DFT results

(101) surface of α-cristobalite SiO2 with a single-silanol density of 4.9 nm⁻², C atom (bonded to H, O and 2 C; one of 4 alike) of intact adsorbed Hf(OiPr)4, adsorbed at an areal density of 0.61/nm² / HSE06 ΔSCF on r2SCAN+rVV10 geometries (remark: its lab check passed, but had no case like this; at best metastable, as a reacted form is lower) / C 1s binding energy (referenced to the vacuum level of the adsorbate-free surface, calibrated to one measured line) 291.67 eV